Bi2GeO5 (C2/c), electron transport | HSE06 + SOC | max. power factor/τ (T = 900 K) 13 ×10¹⁰ W/(m K² s)
CoPt2Zn (P4/mmm) | r2SCAN | magnetic moment per atom 0.62 μ_B/atom
Ba2MnTe2F2 (P-4m2) | r2SCAN + SOC | orbital moment of Mn for c-axis magnetisation 0.031 μ_B | Mn orbital moment for magnetization along the a axis 0.030 μ_B
Zn2Si2As3P (C2) | r2SCAN | rms displacement u_rms of As along [100] at T = 298 K 0.082 Å | As rms displacement from equilibrium along b, ⟨u_b²⟩^(1/2), at 298 K 0.080 Å | root-mean-square displacement of arsenic along the c axis at 298 K 0.080 Å | rms displacement u_rms of P along [100] at T = 298 K 0.077 Å | P rms displacement from equilibrium along b, ⟨u_b²⟩^(1/2), at 298 K 0.080 Å | root-mean-square displacement of phosphorus along the c axis at 298 K 0.081 Å
LuBi3O6 (R-3), F on O's site, site 18f at 0.02 0.17 0.87, in the growth that favours it most | r2SCAN with HSE06 band edges | defect formation energy with EF halfway between the VBM and CBM -0.24 eV
Ba2CrTaO6 (Fm-3m) | r2SCAN + SOC | magnetocrystalline anisotropy energy per unit volume -0.029 MJ/m³ | magneto-crystalline anisotropy energy E_MCA -0.024 meV per magnetic atom
MgW2O6 (Pmn21) | r2SCAN+U | rms displacement u_rms of O along [100] at T = 298 K 0.075 Å | O rms displacement from equilibrium along b, ⟨u_b²⟩^(1/2), at 298 K 0.077 Å | root-mean-square displacement of oxygen along the c axis at 298 K 0.080 Å
Na3V(BO3)(PO4) (P21/m) | r2SCAN + SOC | mL(V) with the spin axis along [1 0 −0.47] -0.040 μ_B
ferroelectric orthorhombic hafnium(IV) oxide, Pd on the Hf site (PdHf), growth conditions giving the lowest defect formation energy | r2SCAN with HSE06 band edges | formation energy at the VBM for charge state -4 15.30 eV
Zr2CoCuZn (P21/m) | r2SCAN + SOC | mL(Co) with the spin axis along [0.96 0 1] 0.045 μ_B
C4H2KN3O (P21/c), electron transport | HSE06 + SOC (remark: The electrons are so heavy that they may hop rather than move in bands, which the calculation assumes) | max. power factor/τ (T = 300 K) 6.6 ×10¹⁰ W/(m K² s) | max. power factor/τ (T = 600 K) 6.0 ×10¹⁰ W/(m K² s) | max. power factor/τ (T = 900 K) 5.3 ×10¹⁰ W/(m K² s)
Sc8MnAl2 (Immm) | r2SCAN + SOC | magnetocrystalline anisotropy energy per unit volume 0.032 MJ/m³ | magneto-crystalline anisotropy energy E_MCA 0.048 meV per magnetic atom